Formula	Case	Theory	C–C bond length at the defect [Å]
α-Al₂O₃	complex formed by substitutional carbon on the oxygen site and substitutional carbon on the oxygen site, charge state 0, C1 symmetry	HSE06 at r²SCAN's lattice	1.428